First-principles data

Formula; Space group; Case; Theory; Remark; Result
ordered Ga0.5Al1.5O3; R-3, #148; interstitial boron; r2SCAN; -; "B binding energy (one added atom) -6.45 eV; relaxation volume of one B interstitial 14.2 Å3; M_tot(host cell + one B atom) − M_tot(host cell) 1 μB"
Al31RhO48; R3, #146; -; r2SCAN; -; net magnetization 0.00 μB per atom
Hf6N; P-31m; dilute Nb solute; r2SCAN; -; "solution energy of Nb 0.50 eV; Nb solution enthalpy at saturation 0.50 eV; Nb-induced volume change per dopant atom -4.1 Å3"
SiAsS; P-1, #2; -; r²SCAN+rVV10; -; net magnetization 0.00 μB per atom
Al7BN8; Cm, #8; -; r2SCAN; -; dominant facet family's share of the equilibrium crystal shape (ECS) area 28 %
β-HfMo2O8; C2/c; -; a search for surface states (r²SCAN); may differ on a face or cut of like energy; "calculated extent of unoccupied surface states into the band gap 0.00 eV; calculated extent of occupied surface states into the band gap 0.75 eV; calculated total in-gap energy width of surface states 0.75 eV"
Ti2ZnGa3(131) surface; Cmmm, #65; -; r2SCAN; on (131), with the saddle 0.21 eV below the gas; energy barrier for dissociating gaseous H2O on the surface (r²SCAN) 0.00 eV
LiBiSn3Te5; R3m, #160; -; r²SCAN+rVV10; -; ΔHf -0.41 eV per atom